Co9Si4B2 (space group I-42m), (101) surface by r2SCAN -> surface energy 2.41 J/m²